First-principles data

According to r2SCAN meta-GGA, H interstitial in a stack of monoclinic ZrO2(010) between two TiN(001) electrodes with 5.5 more O per nm² (interface 1, 10.9 Å between the defect and the outermost electrode plane, in m-phase ZrO2, 9.2·10¹³ cm⁻²) (remark: one site in one model; only one void was searched; not checked against measurements) has a formation energy at the metal gate Fermi level, chemical potential from H2 molecules of 0.87 eV.

At the unimolecular rate theory on r2SCAN-D4//PBE0-D3(BJ) level, gaseous Si2H6 (10 Pa in 100 Pa of N2) (remark: the same calculation in ωB97M-V missed its lab check on main-group rates) shows a common logarithm of the upper bound to the total one-step unimolecular thermal decomposition rate in s⁻¹ at 100 °C of -16.9, a common logarithm of the upper bound to the total one-step unimolecular thermal decomposition rate in s⁻¹ at 200 °C of -9.9, a common logarithm of the upper bound to the total one-step unimolecular thermal decomposition rate in s⁻¹ at 300 °C of -5.5, a common logarithm of the upper bound to the total one-step unimolecular thermal decomposition rate in s⁻¹ at 400 °C of -2.6 and a T(k_tot,upper = 0.01 s⁻¹) for one-step unimolecular decomposition of 425 °C.